Simulation summary

* AlB2-type VB2 (P6/mmm): DFT (PBEsol) formation energy -0.80 eV/atom [measured: formation enthalpy -203.8 kJ/mol (298.15 K)]
* ZnCS3 (R-3c): DFT (PBE) (remark: doubtful: it includes the strain energy of another functional's geometry) formation energy 0.03 eV/atom
* LaRu2P2 (I4/mmm): DFT (PBE) density of states within about 0.2 eV of the Fermi level 0.459 states/eV per atom
* AlIn2P2As (I-4m2): DFT-LDA volume 23.8 Å³/atom